## ScAg8 (space group I4/mmm), (110) surface, 12.2 Å film
DFT-r2SCAN results
surface energy: 0.9 J m⁻²

## SnBr2 (space group P-3m1), sheet, 2 layers
DFT-HSE06 results
EA: 4.0 eV